{"formula": "KNaPdS2", "sg": "Cmc21", "xc": "r²SCAN", "mean electron mass [m_e]": 0.77}
{"formula": "InGa5Se5S", "sg": "Cm", "xc": "LDA", "mean electron mass [m_e]": 0.11}
{"formula": "MgHgZn2Te4", "sg": "P3m1", "xc": "GGA-PBEsol", "mean electron mass [m_e]": 0.06}
{"formula": "Au2O3", "sg": "Fdd2", "xc": "r²SCAN", "mean electron mass [m_e]": 0.90}
{"formula": "SbAsN2O2", "sg": "P1", "xc": "r²SCAN", "mean electron mass [m_e]": 0.49}
{"formula": "MoOBr3Cl", "sg": "P1", "xc": "r2SCAN+rVV10", "mean electron mass [m_e]": 1.01}
{"formula": "Mg2MnCl6", "sg": "C2/m", "xc": "rVV10", "remark": "doubtful", "mean electron mass [m_e]": 2.22}
{"formula": "Pb4SnS3Se2", "sg": "Cm", "xc": "vdW-DF-cx", "remark": "doubtful", "mean electron mass [m_e]": 0.24}
{"formula": "Pb6STe4Se", "sg": "Cm", "xc": "r²SCAN", "remark": "doubtful", "mean electron mass [m_e]": 0.16}
{"formula": "ordered GeS0.25Se0.75", "sg": "Cmc21", "case": "sheet, 1-layer", "xc": "rev-vdW-DF2", "mean electron mass [m_e]": 0.19}
{"formula": "ordered InSe0.75S0.25", "sg": "P2/m", "case": "sheet, 2-layer slab", "xc": "HSE06+D3", "mean electron mass [m_e]": 0.19}
{"formula": "BaSrZr2O6", "sg": "Imm2", "xc": "r2SCAN+rVV10", "mean electron mass [m_e]": 0.66}
{"formula": "InGa3P2Sb2", "sg": "C2", "xc": "HSE", "mean electron mass [m_e]": 0.08}
{"formula": "Mg2Hg2Se3S", "sg": "Pm", "xc": "r²SCAN", "mean electron mass [m_e]": 0.14}
{"formula": "PbCd2SeTe2", "sg": "Cm", "xc": "GGA-PBEsol", "mean electron mass [m_e]": 0.32}
{"formula": "Sn2PtS5Se", "sg": "Cm", "xc": "MS-B86bl", "mean electron mass [m_e]": 0.81}
{"formula": "Al3Ga2NP4", "sg": "Imm2", "xc": "GGA-PBEsol", "mean electron mass [m_e]": 0.43}
{"formula": "V2O5", "sg": "P21/c", "case": "sheet, 1-layer", "xc": "N12", "mean electron mass [m_e]": 0.83}
{"formula": "PtSnSe", "sg": "Pca21", "xc": "r²SCAN", "mean electron mass [m_e]": 0.16}
{"formula": "Hf4Pt2NiPdGe4", "sg": "Cm", "xc": "GGA-PBEsol", "remark": "doubtful", "mean electron mass [m_e]": 1.01}
{"formula": "CsLiMgS2", "sg": "I-4m2", "xc": "r²SCAN", "mean electron mass [m_e]": 0.47}
{"formula": "AlInGa6Te6S2", "sg": "Cm", "xc": "r2SCAN+D3(BJ)", "mean electron mass [m_e]": 0.42}
{"formula": "Cu2CdSiSSe3", "sg": "Cm", "xc": "r²SCAN", "mean electron mass [m_e]": 0.14}
{"formula": "Sn2BO3Br", "sg": "P321", "xc": "HSE", "mean electron mass [m_e]": 0.76}
{"formula": "YTaO4", "sg": "Pmn21", "xc": "vdW-DF3-opt2", "remark": "doubtful", "mean electron mass [m_e]": 2.81}
{"formula": "BaTiV2O8", "sg": "P-3m1", "xc": "r²SCAN", "mean electron mass [m_e]": 1.09}
{"formula": "CaSnP2O8", "sg": "C2/m", "xc": "r2SCAN+rVV10", "mean electron mass [m_e]": 0.65}
{"formula": "PbCd3Se3S", "sg": "Cm", "xc": "r²SCAN", "mean electron mass [m_e]": 0.39}
{"formula": "K2PbSnAs2", "sg": "P3m1", "xc": "TM", "mean electron mass [m_e]": 0.15}
{"formula": "Cs2OsO2F4", "sg": "C2/m", "xc": "r²SCAN", "remark": "doubtful", "mean electron mass [m_e]": 4.31}
{"formula": "TeSe2", "sg": "C2/m", "case": "sheet, 4-layer slab", "xc": "HSE06+D3", "mean electron mass [m_e]": 0.24}
{"formula": "Sc2HfO5", "sg": "Cmcm", "xc": "GGA-PBEsol", "remark": "doubtful", "mean electron mass [m_e]": 2.81}